## CoNi (P-3m1)
DFT (r2SCAN) results
unscreened Drude plasma energy: 6.85 eV
lowest bare plasma energy over all polarisations: 6.16 eV
position of the lowest plasmon resonance: 10.07 eV
−Re(ε)/Im(ε) at a wavelength of 633 nm: 0.44
solar absorptance of an opaque sample: 30 %
visible light transmission (VLT) through a 10 nm film: 15 %

## rhombohedral Y4N3S (R-3m, rhombohedral)
DFT (r2SCAN) results
unscreened Drude plasma energy: 3.56 eV
lowest bare plasma energy over all polarisations: 2.13 eV
position of the lowest plasmon resonance: 1.70 eV
interband transition threshold: 0.37 eV
optical transparency window width ΔE above the plasmon: 1.23 eV
solar absorptance of an opaque sample: 57 %